{"compound": "NaSrPaO4", "space_group": "Imma", "method": "r2SCAN meta-GGA", "hole effective mass along c [m₀]": 3.4, "mh* along b [m₀]": 7.1, "hole effective mass along [100] [m₀]": 12}